Computed values

Ti2CrAl5 (P4/mmm, #123) was studied in PBEsol, where its bulk modulus K equals 128 GPa.